Calculated properties

(11-20)-oriented hexagonal intermetallic Co2AgAl surface (space group #187), t_film = 4.0 Å by PBEsol (remark: doubtful) → near-E_F spin polarization -52.44 %
monoclinic iridium nickel selenide IrNiSe4 (space group #12), neutral selenium vacancy (next to 2 Ir and 1 Ni), supercell size: 36 atoms, reference: pure elements by rev-vdW-DF2 (remark: doubtful: it includes the strain energy of another functional's geometry) → formation energy 1.85 eV
monoclinic intermetallic MnPdPt4 (space group #12) by PBEsol (remark: not the ground state) → mixing energy relative to MnPt5 and MnPd5 in the C2/m structure -0.501 meV per atom, VRH Poisson's ratio 0.355, longitudinal wave speed c_L in a polycrystal 4.379 km s⁻¹, transverse sound velocity v_t of the polycrystalline aggregate 2.078 km s⁻¹, Debye characteristic temperature from elastic data 284.5 K
(100)-oriented monoclinic TiEuO3Cl surface (space group #12), t_film = 9.3 Å by HSE06 → ionisation energy 7.01 eV
monoclinic Sr2Ba2N2FBr (space group #10) by HSE06 (remark: doubtful: the cell and its end members may not have kept one structure) → mixing energy relative to Ba4N2FBr and Sr4N2FBr in the R-3m structure 27.24 meV per atom
Zr2Ir6B (space group Fm-3m) by PBEsol → cell volume per atom 14.4 Å^3/atom
(010)-oriented monoclinic rubidium cobalt oxide RbCo3O6 surface (space group #12), t_film = 16.8 Å by r2SCAN → specific surface energy 1.10 J m-2
trigonal Zr3Hf3C2N4 (space group #156), neutral zirconium vacancy (site 3 of 3), supercell size: 36 atoms, reference: pure elements by PET-OMAD-S (machine-learned potential) → formation energy 5.37 eV
tetragonal intermetallic InSn3 (space group #139), germanium on the indium site, on 1 of 8 sublattice sites by PBEsol → substitution energy 0.34 eV
rhombohedral intermetallic IrRh2Ni2Al5 (space group #160) by N12 → theoretical E_g 0.00 eV
cubic titanium zinc oxide Ti3Zn2O (space group #213), gallium on the zinc site, on 1 of 8 sublattice sites by vdW-DF2 (remark: doubtful: it includes the strain energy of another functional's geometry) → substitution energy -0.36 eV
titanium rhodium arsenide TiRhAs, (110) slab, ~8 Å thick, indexed on the ordered crystal's axes, outermost As replaced by P by PBEsol (remark: doubtful: the gap is so narrow that the bands may be crossed or inverted) → theoretical E_g 0.08 eV
monoclinic barium gold silicide BaAu3Si (space group #12), neutral barium on the gold site (8-fold site), supercell size: 30 atoms, reference: pure elements by HSE06 (remark: doubtful: it includes the strain energy of another functional's geometry) → formation energy 1.15 eV
monoclinic copper germanium telluride (space group #8) by LDA → cell volume per atom 25.9 Å^3/atom
SrY2Te4 (space group P2/m), neutral Y vacancy (site 2 of 2), 28-atom cell, from the pure elements by MACE-MPA-0 (machine-learned potential) → formation energy 5.41 eV
(110)-oriented monoclinic palladium gold tin antimonide PdAu2Sn2Sb2 surface (space group #12), t_film = 11.9 Å by MVS → mean density of states in a window of roughly ±0.2 eV centred on E_F 0.349 states/eV per atom
tetragonal silver copper phosphide AgCu5P (space group #123), neutral silver on the copper site (12-fold site), simulation box of 28 atoms by r2SCAN → average displacement of first-nearest-neighbor atoms away from the defect site 0.040 Å, maximum displacement of a host atom from its unrelaxed position 0.052 Å
tetragonal cobalt distannide (space group #140), platinum on the tin site, on 1 of 16 sublattice sites by HSE06 (remark: doubtful: this method may have relaxed the cell to another structure than the given one) → substitution energy -0.05 eV
rhombohedral lithium calcium silver arsenide Li2CaAg2As2 (space group #166) by GAM → mean density of states in a window of roughly ±0.2 eV centred on E_F 0.111 states/eV per atom
orthorhombic strontium magnesium rhodium germanide Sr2MgRh4Ge3 (space group #21), aluminum on the germanium site (4-fold site), on 1 of 9 sublattice sites by r2SCAN → mean density of states in a window of roughly ±0.4 eV centred on E_F 0.385 states/eV per atom
Ti2WAl (space group P4/mmm), (110) surface, 6.8 Å film by PET-MAD-S 1.6 (machine-learned potential) → specific surface energy 2.38 J m-2
hexagonal indium tin antimonide InSnSb (space group #186), magnesium on the indium site, with 25% magnesium by r2SCAN+SOC → mean density of states in a window of roughly ±0.4 eV centred on E_F 0.343 states/eV per atom
(100)-oriented tetragonal GaIn2PSb2 surface (space group #119), t_film = 8.7 Å by mBEEF (remark: doubtful: it includes the strain energy of another functional's geometry) → specific surface energy 0.48 J m-2
cubic intermetallic V3Co (space group #223), iridium on the vanadium site, on 1 of 24 sublattice sites by PET-OMat-S (machine-learned potential) → substitution energy -0.89 eV